Calculations on a surface Al atom (bonded to 5 O; 1.4 Å below the adsorbate-free surface's top heavy atom; one of 2 alike) beside reacted MoCl5 (turned into Cl5HMoO (with OH from the slab, with no bond to the surface)) on hydroxylated α-Al2O3(0001) (15.3 bridging OH/nm²) (θ = 0.73 nm⁻²) with HSE06 ΔSCF on r2SCAN+rVV10 geometries (remark: its lab check passed, but had no case like this; other products may be lower) yield a ΔBE(Al 2p3/2) vs. the substrate peak of 0.45 eV.